Computed values

[rev-vdW-DF2] solid C24H54Ge3O3 (SMILES C[C](C)(C)[Ge]1([C](C)(C)C)[O][Ge]([C](C)(C)C)([C](C)(C)C)[O][Ge]([C](C)(C)C)([C](C)(C)C)[O]1), molecular crystal, space group R-3c, 2 formula units per primitive cell, hypothetical packing copied from the Si analogue: average Ge-O bond distance = 1.809 angstrom, average Ge-C bond distance = 2.011 angstrom, nearest C–H distance between neighboring molecules = 2.71 angstrom, nearest H–H distance between neighbouring molecules = 2.45 angstrom, nearest C–C distance between neighbouring molecules = 3.70 angstrom